First-principles data

DFT-PBEsol predicts that InF (indium monofluoride) in Fm3̄m, No. 225 has a calculated lowest direct bandgap of 0.656 eV.